{"compound": "monoclinic WP2", "system": "under +1.8% shear between [100] and [010]", "method": "LAK", "density of states within about 0.2 eV of the Fermi energy [states/eV per atom]": 0.262}
{"compound": "intermetallic Pt8Ag", "space_group": "I4/mmm", "system": "lattice parameters set to Pt8Cu values", "method": "r²SCAN+D3(BJ)-ATM+SOC", "density of states within about 0.2 eV of the Fermi energy [states/eV per atom]": 1.205}
{"compound": "intermetallic Ni7Cu", "space_group": "Fm-3m", "method": "r2SCAN", "remark": "doubtful", "density of states within about 0.2 eV of the Fermi energy [states/eV per atom]": 1.093}
{"compound": "intermetallic MoRh2Zn", "space_group": "I4/mmm", "system": "lattice parameters set to TaRh2Zn values", "method": "r2SCAN", "density of states within about 0.2 eV of the Fermi energy [states/eV per atom]": 0.891, "average Fermi velocity [10⁵ m/s]": 2.891, "Drude ħω_p (rms average over x, y and z) [eV]": 4.101, "free-carrier plasma energy in the ab plane [eV]": 3.547, "c-axis Drude plasma frequency [eV]": 5.028, "(ρλ)_avg over directions [10⁻¹⁶ Ω m²]": 10.54}
{"compound": "intermetallic ScZrNi4Ga2", "space_group": "P-6m2", "method": "PBEsol", "density of states within about 0.2 eV of the Fermi energy [states/eV per atom]": 0.715, "Voigt–Reuss–Hill shear modulus [GPa]": 58.06, "VRH Young's modulus [GPa]": 154.3, "C11 [GPa]": 245.5, "C12 [GPa]": 127.0, "C13 [GPa]": 99.80}
{"compound": "BaN2", "space_group": "C2/c", "method": "GAM", "density of states within about 0.2 eV of the Fermi energy [states/eV per atom]": 0.539}
{"compound": "TiAgCu4", "space_group": "F-43m", "system": "+3% shear strain between [001] and [110]", "method": "HSE06", "density of states within about 0.2 eV of the Fermi energy [states/eV per atom]": 0.485, "ΔE vs. the undeformed cell [meV per atom]": 2.685, "shear component of the stress tensor [GPa]": 2.175}
{"compound": "MoCo2B4 (molybdenum cobalt boride)", "space_group": "Immm", "method": "r2SCAN", "density of states within about 0.2 eV of the Fermi energy [states/eV per atom]": 0.256}
{"compound": "Lu2NiZnSi2", "space_group": "Pmm2", "method": "BLYP", "density of states within about 0.2 eV of the Fermi energy [states/eV per atom]": 0.577}
{"compound": "W4GaGeC2", "space_group": "P-6m2", "method": "MS0", "density of states within about 0.2 eV of the Fermi energy [states/eV per atom]": 0.448}
{"compound": "YC (yttrium carbide)", "space_group": "R-3m", "method": "r²SCAN+rVV10", "density of states within about 0.2 eV of the Fermi energy [states/eV per atom]": 0.394, "average Fermi velocity [10⁵ m/s]": 3.393}
{"compound": "intermetallic NbPd2", "space_group": "Immm", "system": "ε_biax = -1% in the (100) plane", "method": "LDA", "density of states within about 0.2 eV of the Fermi energy [states/eV per atom]": 0.626, "average Fermi velocity [10⁵ m/s]": 5.227}
{"compound": "CaPtGe (calcium platinum germanide)", "space_group": "Imm2", "system": "pressure: 1.5 GPa", "method": "r2SCAN", "density of states within about 0.2 eV of the Fermi energy [states/eV per atom]": 0.336}
{"compound": "BeCdGe2Bi4", "space_group": "I-4", "system": "lattice parameters set to BeCdSn2Bi4 values", "method": "r²SCAN+SOC", "density of states within about 0.2 eV of the Fermi energy [states/eV per atom]": 0.152}
{"compound": "intermetallic Li7Zn", "space_group": "Fm-3m", "method": "MS2", "density of states within about 0.2 eV of the Fermi energy [states/eV per atom]": 0.472}
{"compound": "WAlO4", "space_group": "Cmmm", "system": "-2% biaxial strain in the (001) plane", "method": "r2SCAN", "density of states within about 0.2 eV of the Fermi energy [states/eV per atom]": 0.146, "ΔE vs. the undeformed cell [meV per atom]": 13.48, "average in-plane stress (tensile positive) [GPa]": -11.13}